Simulation summary

one Pt atom on free-standing monolayer h-BN with a single B vacancy, at 4% biaxial tension, at the top of the penetration barrier by r2SCAN+rVV10 -> out-of-plane distance from the center plane of the sheet 0.00 angstrom, atoms-in-molecules (AIM) charge on Pt 0.82 e, m_Hirshfeld(Pt) 0.48 μB, M_tot 1 μB, minimum Pt–N distance 1.89 angstrom, deformation energy of the sheet 0.66 eV
one Li atom on suspended single-layer 1H-TaS2 containing one Ta vacancy, adsorbed state, relaxed by rev-vdW-DF2 (remark: the same calculation in r2SCAN+rVV10 missed its lab check) -> out-of-plane distance from the center plane of the sheet 2.46 angstrom
single Nb atom on free-standing ML 1H-WS2 with one empty S column, at the top of the penetration barrier by r2SCAN+rVV10 -> out-of-plane distance from the center plane of the sheet 0.00 angstrom, atoms-in-molecules (AIM) charge on Nb 0.74 e, m_Hirshfeld(Nb) 0.53 μB, M_tot 1 μB, minimum Nb–W distance 2.35 angstrom, minimum Nb–S distance 2.68 angstrom
single lithium adatom on suspended monolayer MoTe2 (1H polytype) without defects, adsorbed state, relaxed by r2SCAN+rVV10 (remark: this method missed its lab check) -> out-of-plane distance from the center plane of the sheet 3.43 angstrom
one Sr atom on free-standing pristine monolayer 1H-MoSe2, at the transition state for passing through by r2SCAN+rVV10 -> out-of-plane distance from the center plane of the sheet 0.00 angstrom, atoms-in-molecules (AIM) charge on Sr 1.17 e, m_Hirshfeld(Sr) 0.00 μB, M_tot 0 μB, minimum Sr–Mo distance 2.44 angstrom, minimum Sr–Se distance 2.68 angstrom
one Sn atom on unsupported 1H-MoS2 monolayer with three S columns removed around a single ring, adsorbed state, relaxed by r2SCAN+rVV10 (remark: this method missed its lab check) -> out-of-plane distance from the center plane of the sheet 2.41 angstrom
one S atom on free-standing monolayer h-BN with a divacancy, permeation TS by r2SCAN+rVV10 (remark: bonds of the sheet break open; the top is no saddle, but the path's highest minimum) -> vertical distance from the central plane of the sheet 0.31 angstrom, partial charge on S (Bader) -0.51 e, magnetic moment in the PAW sphere of S 0.00 μB, closest S···B contact distance between guest and sheet 1.88 angstrom, closest S···N contact distance between guest and sheet 1.96 angstrom, maximum atomic displacement in the sheet 0.45 angstrom
one Li atom adsorbed on 2% biaxially tensile-strained free-standing pristine monolayer 1H-MoS2, at the top of the penetration barrier by r2SCAN+rVV10 (remark: the saddle is unconfirmed) -> out-of-plane distance from the center plane of the sheet 0.30 angstrom, atoms-in-molecules (AIM) charge on Li 0.81 e, minimum Li–Mo distance 2.23 angstrom, minimum Li–S distance 2.25 angstrom, deformation energy of the sheet 2.61 eV
one Ni atom on suspended single-layer 1T-PtSe2 with a closest-spaced pair of V_Se, one per face, adsorbed state, relaxed by r2SCAN+rVV10 (remark: this method missed its lab check) -> out-of-plane distance from the center plane of the sheet 1.23 angstrom
single potassium adatom on suspended monolayer WSe2 (1H polytype) without defects, adsorbed state, relaxed by r2SCAN+rVV10 (remark: this method missed its lab check) -> out-of-plane distance from the center plane of the sheet 4.20 angstrom
single Bi atom on suspended graphene with one C vacancy and N substituted at all 3 rim sites, at the top of the penetration barrier by r2SCAN+rVV10 -> out-of-plane distance from the center plane of the sheet 0.45 angstrom, atoms-in-molecules (AIM) charge on Bi 1.30 e, m_Hirshfeld(Bi) 0.00 μB, M_tot 0 μB, minimum Bi–C distance 2.07 angstrom, minimum Bi–N distance 2.18 angstrom
one Cd atom on free-standing graphene with a divacancy whose 4 rim atoms each carry one H, at the transition state for passing through by r2SCAN+rVV10 -> out-of-plane distance from the center plane of the sheet 0.00 angstrom, atoms-in-molecules (AIM) charge on Cd 0.87 e, m_Hirshfeld(Cd) 0.00 μB, M_tot 0 μB, minimum Cd–C distance 2.11 angstrom, deformation energy of the sheet 4.89 eV